Simulation summary

gaseous SiMe2(OMe), name: methoxodimethylsilicon
functional: binary-encounter-Bethe (BEB) theory on G0W0 levels//ωB97X-D3(BJ)
remark: not checked against measurements
electron-impact TICS at 8 eV: 0.0704 Å²
electron-impact TICS at 10 eV: 0.382 Å²
electron-impact TICS at 12 eV: 0.827 Å²
electron-impact TICS at 15 eV: 2.15 Å²
electron-impact TICS at 20 eV: 5.48 Å²
electron-impact TICS at 30 eV: 10.2 Å²

gaseous FeCpMe(CO), name: carbonyl(cyclopentadienyl)(methyl)iron
functional: binary-encounter-Bethe (BEB) theory on G0W0 levels//ωB97X-D3(BJ)
remark: not checked against measurements
electron-impact TICS at 8 eV: 0.0265 Å²
electron-impact TICS at 10 eV: 0.581 Å²
electron-impact TICS at 12 eV: 1.60 Å²
electron-impact TICS at 15 eV: 3.63 Å²
electron-impact TICS at 20 eV: 7.98 Å²
electron-impact TICS at 30 eV: 14.7 Å²

gaseous AlMe(NEtMe), name: (ethylmethylamido)(methyl)aluminium
functional: binary-encounter-Bethe (BEB) theory on G0W0 levels//ωB97X-D3(BJ)
remark: not checked against measurements
electron-impact TICS at 8 eV: 0.107 Å²
electron-impact TICS at 10 eV: 0.767 Å²
electron-impact TICS at 12 eV: 1.58 Å²
electron-impact TICS at 15 eV: 3.57 Å²
electron-impact TICS at 20 eV: 7.80 Å²
electron-impact TICS at 30 eV: 13.6 Å²

gaseous MoCp(CO)2(NO), name: dicarbonyl(cyclopentadienyl)(nitrosyl)molybdenum
functional: binary-encounter-Bethe (BEB) theory on G0W0 levels//ωB97X-D3(BJ)
remark: not checked against measurements
electron-impact TICS at 8 eV: 0.0471 Å²
electron-impact TICS at 10 eV: 0.931 Å²
electron-impact TICS at 12 eV: 2.38 Å²
electron-impact TICS at 15 eV: 4.58 Å²
electron-impact TICS at 20 eV: 9.83 Å²
electron-impact TICS at 30 eV: 17.9 Å²

gaseous Ru(PhEt), name: (ethylbenzene)ruthenium
functional: binary-encounter-Bethe (BEB) theory on Hartree-Fock orbitals with an ωB97M-V threshold
remark: not checked against measurements
electron-impact TICS at 8 eV: 1.04 Å²
electron-impact TICS at 10 eV: 2.33 Å²
electron-impact TICS at 12 eV: 3.90 Å²
electron-impact TICS at 15 eV: 6.64 Å²

gaseous SnH2(vinyl), name: dihydrido(vinyl)tin
functional: binary-encounter-Bethe (BEB) theory on G0W0 levels//ωB97X-D3(BJ)
remark: not checked against measurements
electron-impact TICS at 8 eV: 0.00586 Å²
electron-impact TICS at 10 eV: 0.370 Å²
electron-impact TICS at 12 eV: 1.07 Å²
electron-impact TICS at 15 eV: 2.66 Å²
electron-impact TICS at 20 eV: 5.23 Å²
electron-impact TICS at 30 eV: 8.48 Å²

gaseous GaCl2(NMe3), name: dichloro(trimethylamine)gallium
functional: binary-encounter-Bethe (BEB) theory on G0W0 levels//ωB97X-D3(BJ)
remark: not checked against measurements
electron-impact TICS at 8 eV: 0.0405 Å²
electron-impact TICS at 10 eV: 0.319 Å²
electron-impact TICS at 12 eV: 1.12 Å²
electron-impact TICS at 15 eV: 3.54 Å²
electron-impact TICS at 20 eV: 8.29 Å²
electron-impact TICS at 30 eV: 14.9 Å²

gaseous Au(PMe3), name: (trimethylphosphine)gold
functional: binary-encounter-Bethe (BEB) theory on G0W0 levels//ωB97X-D3(BJ)
remark: not checked against measurements
electron-impact TICS at 8 eV: 0.829 Å²
electron-impact TICS at 10 eV: 1.59 Å²
electron-impact TICS at 12 eV: 2.98 Å²
electron-impact TICS at 15 eV: 5.41 Å²
electron-impact TICS at 20 eV: 10.1 Å²
electron-impact TICS at 30 eV: 16.3 Å²

gaseous HfBr(NMe2)2, name: bromobis(dimethylamido)hafnium
functional: binary-encounter-Bethe (BEB) theory on G0W0 levels//ωB97X-D3(BJ)
remark: not checked against measurements
electron-impact TICS at 8 eV: 0.450 Å²
electron-impact TICS at 10 eV: 1.28 Å²
electron-impact TICS at 12 eV: 2.94 Å²
electron-impact TICS at 15 eV: 6.19 Å²
electron-impact TICS at 20 eV: 12.1 Å²
electron-impact TICS at 30 eV: 20.1 Å²

gaseous MoCp2H2, name: bis(cyclopentadienyl)dihydridomolybdenum
functional: binary-encounter-Bethe (BEB) theory on G0W0 levels//ωB97X-D3(BJ)
remark: not checked against measurements
electron-impact TICS at 8 eV: 0.579 Å²
electron-impact TICS at 10 eV: 1.69 Å²
electron-impact TICS at 12 eV: 4.03 Å²
electron-impact TICS at 15 eV: 8.05 Å²
electron-impact TICS at 20 eV: 15.0 Å²
electron-impact TICS at 30 eV: 24.4 Å²

gaseous SnCl(NMe2)2, name: chlorobis(dimethylamido)tin
functional: binary-encounter-Bethe (BEB) theory on Hartree-Fock orbitals with an ωB97M-V threshold
remark: not checked against measurements; its ionization threshold is unsure
electron-impact TICS at 8 eV: 0.0843 Å²
electron-impact TICS at 10 eV: 0.536 Å²

gaseous GaMe, name: methylgallium
functional: binary-encounter-Bethe (BEB) theory on G0W0 levels//ωB97X-D3(BJ)
remark: not checked against measurements
electron-impact TICS at 8 eV: 0.0222 Å²
electron-impact TICS at 10 eV: 0.540 Å²
electron-impact TICS at 12 eV: 1.01 Å²
electron-impact TICS at 15 eV: 1.93 Å²
electron-impact TICS at 20 eV: 3.56 Å²
electron-impact TICS at 30 eV: 5.56 Å²